First-principles data

[LAK on r²SCAN geometries] amorphous InGaZnO4 of low density (5.53 g/cm³), O atom (bonded to 1 In and 2 Ga; 3.28 Å from the defect) at an O vacancy (charge +2; the missing O was bonded to 2 In and 2 Zn; nearest metals In at 2.0 Å, Zn at 2.5 Å, In at 2.6 Å, Zn at 3.1 Å and Zn at 3.3 Å) (remark: such values missed their lab check; a learned potential made the glass; includes a lasting rearrangement of the glass): ¹⁷O quadrupolar coupling constant C_Q = 5.45 MHz